Simulation summary

At the PBEsol ΔSCF on r2SCAN+rVV10 geometries level, a surface Hf atom (bonded to 6 O, and to N of the adsorbate; 1.1 Å below the adsorbate-free surface's top heavy atom) beside reacted Sn(NMe2)4 (turned into C8H25N4Sn (with H from the slab, on Hf and O)) on surface-hydroxylated m-HfO2(001) (7.6 OH_br/nm²) (surface concentration Γ = 0.95 nm⁻²) (remark: its lab check passed, but had no case like this; its calibration, in a metal, may not carry over; other products may be lower; less sure for a transition metal in a compound) shows a Hf 4f7/2 core ionization energy (relative to the vacuum level of the surface with no adsorbate, calibrated using one experimental peak) of 21.04 eV.
At the DFT-HSE06 level, Si on Ge's site next to interstitial H in diamond-cubic Ge in Fd-3m (at the measured lattice, charge 0, spin 1/2, about C3v symmetry, nucleus: Ge with 4 Ge at 2.43 to 2.45 Å, 3.71 Å from the atom with the most spin, mean of 3 alike) (remark: this charge is never the stable one; probably depends on the cell's size; the isotropic part lacks core polarization) shows a ⁷³Ge isotropic HF parameter a of -15.3 MHz and a ⁷³Ge dipolar hyperfine constant T (A∥ = a_iso + 2T) of 0.37 MHz.
At the HSE06 on r2SCAN geometries level, cubic ZnS (F-43m) containing 8.0×10²⁰ cm⁻³ substitutional Al on Zn sites (3.12% site fraction) (periodic dopants in the neutral charge state, lattice vectors of the r2SCAN-relaxed undoped host, spin-orbit effects omitted) (remark: this method missed its lab check) shows a calculated electron-induced band gap change in the pristine host (jellium model, equal carrier density) of -0.094 eV.
At the r2SCAN+rVV10//rev-vdW-DF2 level, the reaction Ni(acac)2* → Ni(acac)* + acac* on Ni/Si-terminated NiSi(111) precovered with 5.2 Cl per nm² (1.54 nm² cell, acac: acetylacetonate) (remark: the same calculation in rev-vdW-DF2 missed its lab check on clean surfaces' barriers; the layer rearranges into a higher form than its reference, and a lower one may exist; the search may have missed a lower arrangement of the layer; a lower path may have been missed; the saddle is mainly another motion than the bond's breaking; DFT didn't follow the whole path) shows an activation energy from the adsorbed reactant of 0.42 eV.
According to r2SCAN+rVV10, the band of the O-H stretch of OH bonded to Hf and Si (one mode per cell) at the reacting site after the step O-H* + HfCp(NMe2)3 → O-Hf(NMe2)3* + CpH on (101) surface of α-cristobalite SiO2 with 4.9 Q³ silanols/nm² (1.6 nm² surface cell) (remark: the product may have lower forms) has an average length of the stretching bonds of 0.968 angstrom and a Cartesian interatomic force constant along the bond of 47.1 eV/Å².
According to HSE06 on r2SCAN geometries, a Zn atom (bonded to 4 O; 3.59 Å from the defect) at interstitial H (charge +1; as a hydroxyl; nearest metals Zn at 2.3 Å, Zn at 2.4 Å, In at 2.6 Å, In at 2.8 Å and In at 2.9 Å) in amorphous In-Zn oxide (In:Zn = 1:3) (remark: such values missed their lab check; a learned potential made the glass) has a nuclear quadrupole coupling constant C_Q of ⁶⁷Zn of 22.2 MHz.
At the HSE06 on r2SCAN geometries level, an O atom (bonded to 1 In, 1 Ga and 2 Zn; to 1 In, 1 Ga and 1 Zn without the defect; 3.18 Å from the defect) at interstitial H (charge +1; as a hydroxyl; nearest metals Ga at 2.4 Å, In at 2.6 Å, In at 2.7 Å, Zn at 2.8 Å and In at 3.0 Å) in In-Ga-Zn oxide (amorphous, 3:1:1 metal atomic ratio) (remark: such values missed their lab check; a learned potential made the glass) shows a ¹⁷O quadrupole coupling constant (C_Q) of -4.07 MHz.
At the ωB97X-D3(BJ) level, the reactant complex (RC) for the insertion reaction Ta(CH3)3Cl2 + SiHCl → Ta(SiHClCH3)(CH3)2Cl2 in the gas phase (multiplicity: singlet) shows a Ta-C internuclear distance for the bond broken in going from reactants to products of 2.17 angstrom, a Mayer bond index of the Ta-C bond that the reaction cleaves of 1.12, a r(Ta–Si) for the bond made in the reaction of 3.20 angstrom, a MBO of the Ta–Si bond that forms in the reaction of 0.21, a r(Si–C) for the bond made in the reaction of 3.24 angstrom and a MBO of the Si–C bond that forms in the reaction of 0.02.
At the LAK on r2SCAN geometries level, an O atom (bonded to 2 Ga and 2 Zn at 1.89 to 2.28 Å) (the lower in coupling of 2 such) in Ga-Zn-O in the amorphous phase (Ga:Zn at. ratio 1:1) (defect-free, melt-quenched sample 4) (remark: such values missed their lab check; a learned potential made the glass; the sign means little, as η is near 1) shows a ¹⁷O quadrupole coupling constant (C_Q) of 2.84 MHz.
At the DFT-PBEsol level, rock-salt MgO with 4 Cd for Mg in 16 formula units (one quasi-random cell, stress-free, space group P1) (remark: not checked against measurements) shows a frequency of the lowest optical mode at Γ in the 32-atom cell without LO-TO splitting of 118 cm⁻¹ and a highest Γ-point optical phonon frequency (32-atom cell, without LO-TO splitting) of 592 cm⁻¹.
At the DFT-r2SCAN level, an O atom (bonded to 3 In and 1 Zn; 3.50 Å from the defect) at an O vacancy holding one H (charge -1; as H on metal; the missing O was bonded to 3 In and 1 Zn; nearest metals In at 2.0 Å, In at 2.0 Å, Zn at 2.3 Å, In at 2.7 Å and Zn at 3.2 Å) in In-Ga-Zn oxide (amorphous, 4:2:3 metal atomic ratio) (remark: not checked against measurements; a learned potential made the glass; it may ionize in a larger cell; metals trap two of the electrons, and in HSE06 such forms are almost never as stable as charge +1; without the cell's charged background, about 0.2 eV higher per unit of positive charge; with the core hole its sign may differ) shows an initial-state ΔBE(O 1s) vs. the O mean in the defect-free film of -0.10 eV and an initial-state contribution to the O 1s binding energy shift, referenced to the same atom with no defect present of -0.36 eV.
According to rev-vdW-DF2, the reaction CNH* → CN* + H* on Si-terminated IrSi(011) (axes b < a < c) precovered with 15.3 Si per nm² (supercell area of 1.57 nm²) (remark: this method missed its lab check on clean surfaces' barriers; the barrier may be far too high, as the path may not begin at the reactant's lowest pose; the layer is metastable) has a ΔETS relative to the clean surface (gas-phase reference for both) of -0.04 eV.
At the r2SCAN+rVV10 level, zirconium incorporated on the gallium sublattice in ordered Ga0.5Al0.5Sb in #115 (ordered phase of the alloy) shows a zirconium Bader net charge at a total defect charge of +1 of 1.57 e and a zirconium Bader net charge at a total defect charge of 0 of 1.42 e.
According to HISS, nickel incorporated on the magnesium sublattice in MgO in #225 (total spin moment of 2 μB in the 0 charge state and 1 μB in the -1 charge state) (remark: such values missed their lab check) has a Franck–Condon relaxation energy in charge state 0 after a vertical transition from charge state -1 of 1.47 eV, a Huang–Rhys factor S for relaxation in charge state 0 from the geometry of charge state -1 of 20, an energy of the effective phonon mode at charge 0, 1D configuration coordinate for the 0/-1 transition of 68 meV, a Franck–Condon relaxation energy in charge state -1 after a vertical transition from charge state 0 of 1.50 eV, a Huang–Rhys factor S for relaxation in charge state -1 from the geometry of charge state 0 of 21 and an energy of the effective phonon mode at charge -1, 1D configuration coordinate for the 0/-1 transition of 68 meV.
According to r2SCAN+rVV10 on rescaled r2SCAN geometries, the V_Al–Br complex in IrAl in #221 (Br adjacent to 8 Ir and 6 Al, including the cost of creating the vacancy, HBr as Br source with H2 as by-product, elemental reservoir for the removed Al) (remark: not checked against measurements; the real crystal is probably full of vacancies, unlike this ideal one) has an E_sol (no ZPE) of 7.47 eV and a solution energy E_sol with r²SCAN ZPE of 7.48 eV.
According to DD-PBE0 on HSE06 geometries, scandium incorporated on the gallium sublattice neighboring a native nitrogen interstitial in hexagonal GaN (charge +2, spin 1/2, about Cs symmetry, nucleus: Ga with 4 N at 1.91 to 2.01 Å, 4.54 Å from the atom with the most spin, mean of 2 alike) (remark: the isotropic part lacks core polarization) has a ⁶⁹Ga isotropic hyperfine coupling of 7.84 MHz and a dipolar hyperfine coupling T(⁶⁹Ga) (A∥ = A_iso + 2T) of 1.24 MHz.
At the level of a collision-limit estimate on PBE0-D3(BJ), the gas-phase reaction WOCl4(PH3) → WOCl4 + PH3 (remark: not checked against measurements) shows a log10(k∞,max/s⁻¹) at 200 °C of 12.0 and a log10(k∞,max/s⁻¹) at 300 °C of 12.9.
According to HSE06 on r2SCAN geometries, amorphous Si3N4 with one added Cr atom (EF − E_VBM = Eg/2) (remark: not checked against measurements; a learned potential made the glass; no lower charge was tried; the guest binds to a flaw of the glass in some cells) has an energetically favored charge state of 0.00 e.
According to DFT-HSE06, interstitial O near the interface of amorphous HfO2 on amorphous SiO2 (1.0 Å into the amorphous HfO2 from interface 2, bonded to 2 Hf + 1 O at charge +2, bonded to 2 Hf + 1 Si at charge -2) (remark: one site in one model; the defect moves or rebonds away from this site; this method missed its lab check) has an isotropic hyperfine coupling constant A_iso of the 17O nucleus with the most spin density, charge state -1 of -66.6 MHz.
At the r2SCAN ΔSCF on r2SCAN+rVV10 geometries level, a surface Co atom (bonded to 9 Co, and to C of the adsorbate; level with the adsorbate-free surface's top heavy atom) beside intact adsorbed benzotriazole on clean Co(0001) (surface concentration Γ = 1.19 nm⁻²) (remark: its lab check passed, but had no case like this; about the mean of a spin-split line) shows a Co 2p3/2 chemical shift referenced to the substrate's own Co 2p3/2 line of -0.10 eV, a Co 2p3/2 initial-state shift vs. the substrate line of -0.11 eV and a final-state (screening) contribution to the Co 2p3/2 binding energy shift from the substrate line of 0.01 eV.
At the rev-vdW-DF2 level, Zr(C2H5)Br3 adsorbate on D0₂₃-type ZrAl3(110), Al termination shows a d_Zr–H of the adsorbed species of 2.17 angstrom and a d_C–C of the adsorbed species of 1.54 angstrom.
According to r2SCAN+rVV10, the band of the Ga-O stretch of O bonded to Ga, In and Zn (mixed with the Zn-O stretch of O bonded to two Ga and two Zn; one mode per cell) at the reacting site before the step O-H* + O-ZnEt* → (O)2Zn* + C2H6 (earlier: ZnEt2 binds at O-H and loses Et as C2H6) on OH-terminated amorphous InGaZnO4 (6.9 OH nm⁻²) (1.2 nm² surface cell) (remark: one small patch, and a learned potential made the glass; less sure, as it couples to atoms that were held) has a weight of the assigned motion in the band of 31 %.
According to PBEsol on HSE06 geometries, boron incorporated on the carbon sublattice neighboring chlorine incorporated on the carbon sublattice in 4H-SiC (4H polytype, charge +1, spin 1/2, on the hexagonal site of C and the quasi-cubic site of C, about Cs symmetry, nucleus: C with 4 Si at 1.88 Å, 4.36 Å from the atom with the most spin) has an A_iso(¹³C) of 19.9 MHz, a dipolar part of the ¹³C hyperfine interaction, (A∥ − A_iso)/2 of 1.73 MHz and a Voronoi atomic spin population ρ of 0.018 electrons.
According to r2SCAN with half a core hole, an O atom (of a hydroxyl; neighbours Zn at 2.10 Å (which has 4 O), In at 2.24 Å (6 O), In at 2.30 Å (6 O); H at 0.984 Å; 0.98 Å from the defect) at interstitial H (charge +1; as a hydroxyl; nearest metals Zn at 2.4 Å, Zn at 2.4 Å, In at 2.5 Å, In at 2.6 Å and In at 2.7 Å) in In-Ga-Zn oxide (amorphous, 2:1:3 metal atomic ratio) (1 eV broadening applied, energy calibrant: measured ZnO peak) (remark: such values missed their lab check; a learned potential made the glass) has an E_onset (O K-edge, σ = 0.25 Mb) of 533.50 eV, an E_centroid (O K-edge XAS, 528–548 eV) of 539.80 eV, an energy of the 1st of 2 peaks in the oxygen K-edge X-ray absorption spectrum of 535.6 eV and an O K-edge absorption peak energy (2nd of 2 peaks) of 538.3 eV.
At the optB88-vdW//rev-vdW-DF2 level, the reaction SiH2I2* → SiHI2* + H* on Si-terminated PtSi(011) (axes b < a < c) precovered with 15.8 Si per nm² (supercell area of 1.58 nm²) (remark: the same calculation in rev-vdW-DF2 missed its lab check on clean surfaces' barriers; the search may have missed a lower arrangement of the layer) shows an activation energy from the adsorbed reactant of 0.54 eV and a saddle-point energy with respect to the gaseous reactant of -0.19 eV.
At the PBEsol ΔSCF on r2SCAN+rVV10 geometries level, a Cl atom (bonded to W, and to Al of the surface; one of 2 alike) of intact adsorbed WOCl4 on bare alpha-Al2O3 (0001) (surface concentration Γ = 0.73 nm⁻²) (remark: its lab check passed, but had no case like this; partly dissociated, with a bond stretched by over 18%; at best metastable, as a reacted form is lower; a bond of the surface opens) shows a Cl 2p3/2 core ionization energy (relative to the vacuum level of the surface with no adsorbate, calibrated using one experimental peak) of 204.69 eV.
According to PBEsol on HSE06 geometries, silicon on the nitrogen site neighboring titanium incorporated on the silicon sublattice in beta-Si3N4 in #176 (charge 0, spin 1/2, on the N site with 3 Si at a mean 1.73 Å, about Cs symmetry, nucleus: Ti with 4 N at 2.15 to 2.52 Å and 1 Si at 2.32 Å, part of the defect and with the most spin) has a Voronoi atomic spin population ρ of 0.779 electrons.
According to r2SCAN with semicore states, a Zn atom (bonded to 4 O at 1.91 to 2.03 Å) (the highest in coupling of 3 such) in amorphous In-Zn oxide (In:Zn = 1:5) (defect-free, quenched sample 4) (remark: such values missed their lab check; a learned potential made the glass) has a nuclear quadrupole coupling constant C_Q of ⁶⁷Zn of 25.9 MHz.
At the HSE06 ΔSCF level, an O atom (bonded to 2 Si at 1.63 to 1.64 Å with an angle of 135°; 2.8 Å from the defect's centre; 4.4 Å into the amorphous Si4O5N2 from the other interface) at an O vacancy (charge 0; 4.2 Å into the amorphous Si4O5N2 from the interface) in a stack of Si4O5N2/Si(001) interface (remark: atoms' shifts narrowly missed their lab check; one small model of the interface) shows an O 1s BE shift (reference: mean peak position inside the amorphous Si4O5N2, defect absent) of -0.34 eV.
According to PBEsol on HSE06 geometries, silicon incorporated on the boron sublattice neighboring silicon incorporated on the boron sublattice in h-BN in #194 (at the measured lattice, charge +1, spin 1/2, about C1 symmetry, nucleus: N with 1 B at 1.43 Å and 2 Si at 1.65 to 1.71 Å, 1.71 Å from the atom with the most spin) has a ¹⁴N isotropic hyperfine coupling constant of 19.7 MHz, a nitrogen-14 anisotropic hyperfine parameter (A∥ − a)/2 of 3.79 MHz, a ¹⁴N quadrupole coupling constant e²qQ/h of -1.72 MHz and a Voronoi atomic spin population ρ of 0.076 electrons.
At the r2SCAN on HSE06 geometries level, antimony incorporated on the gallium sublattice in beta-Ga2O3 (charge +1, spin 1/2, on the Ga site with 6 O at a mean 2.00 Å, about Cs symmetry, nucleus: Ga with 4 O at 1.82 to 1.86 Å, 3.37 Å from the atom with the most spin, mean of 2 alike) (remark: this charge is never the stable one) shows a ⁶⁹Ga quadrupolar coupling constant CQ of 17.0 MHz and a Voronoi atomic spin population ρ of 0.006 electrons.
At the DFT-r2SCAN level, an O atom (neighbours Ga at 1.84 Å (which has 4 O), Ga at 1.93 Å (5 O), Ga at 1.96 Å (3 O); 3.06 Å from the defect) at an O vacancy with one H 3.7 Å away (charge 0; as H on metal; the missing O was bonded to 3 Ga; the metals nearest to the vacant site are Ga at 1.8 Å, Ga at 1.9 Å, In at 2.7 Å, Ga at 2.9 Å and Ga at 3.8 Å) in In-Ga-O in the amorphous phase (In:Ga at. ratio 1:2) (remark: not checked against measurements; a learned potential made the glass; this form is never the stable one in HSE06) shows an oxygen-17 isotropic hyperfine coupling (HFC) of -66.7 MHz, a principal ¹⁷O HFCC (smallest in magnitude) of -57.8 MHz, a ¹⁷O HFC tensor principal value of intermediate magnitude of -57.9 MHz and a largest-magnitude principal value of the ¹⁷O hyperfine tensor of -84.6 MHz.